{"formula": "Im3̄m Ta (110) on a Pnma GeS (100) substrate, lattice match 2", "xc": "r2SCAN+rVV10 with HSE06 band edges", "remark": "this method failed a lab check: a barrier's change between two metals on one substrate", "n-SBH [eV]": 0.919, "p-SBH [eV]": 0.770}
{"formula": "a-AlPO₄/4H-SiC", "xc": "r2SCAN with hybrid band edges", "remark": "a learned potential made the glass", "valence-band offset (4H-SiC minus AlPO₄) [eV]": 2.50}
{"formula": "P6₃/mmc MgMoN₂ (101̄2)/F4̄3m GaAs (110) junction", "xc": "r2SCAN+rVV10", "ideal work of separation [J/m²]": 1.16, "shortest interatomic distance across the interface [Å]": 1.85, "interface dipole [eV]": 0.0960}
{"formula": "AlGaN (56.25% Al)–InGaN (18.75% In) heterointerface, coherently strained to (0001)-oriented GaN", "xc": "HSE06 + SOC", "calculated band gap Eg of Al₀.₅₆₂₅Ga₀.₄₃₇₅N [eV]": 4.22}